DFT results

Cr₂Ni₆Rh (Fmmm); DFT (r2SCAN); resistivity times mean free path along worst axis 13.7 ×10⁻¹⁶ Ω m²; spin polarisation of current 10 %
BaRhPt2In4 (R-3m); DFT (r2SCAN); resistivity times mean free path along worst axis 50.6 ×10⁻¹⁶ Ω m²
Sr3YPd8 (R3m); DFT (r2SCAN); resistivity times mean free path along worst axis 23.0 ×10⁻¹⁶ Ω m²
FrMn₅Se₈ (C2/m); DFT (r2SCAN); resistivity times mean free path along worst axis 61.5 ×10⁻¹⁶ Ω m²; spin polarisation of current 100 %
La₂Cu₄ZnGa₃ (P4̄m2); DFT (r2SCAN); resistivity times mean free path along worst axis 20.4 ×10⁻¹⁶ Ω m²
ordered YZn₂Ga₁.₅Al₀.₅ (P4̄m2); DFT (r2SCAN); resistivity times mean free path along worst axis 24.8 ×10⁻¹⁶ Ω m²
Pd5AlTe (P4/mmm); DFT (r2SCAN); resistivity times mean free path along worst axis 20.3 ×10⁻¹⁶ Ω m²
Sr₂IrPtAl₄ (Amm2); DFT (r2SCAN); resistivity times mean free path along worst axis 29.8 ×10⁻¹⁶ Ω m²